First-principles data

crystal	space group	system	theory	shortest Ge–Al bond length, q = 0 [angstrom]	off-centre displacement of the Ge atom at charge 0 [angstrom]	shortest Ge–Al bond length, q = -1 [angstrom]	off-centre displacement of the Ge atom at charge -1 [angstrom]
ordered AlSb₀.₁₂₅As₀.₈₇₅	F4̄3m, No. 216	Ge_As, an ordered alloy, on the 24g site with 4 Al neighbours at a mean 2.47 Å	DD-RSH-CAM	2.46	0.09	2.43	0.02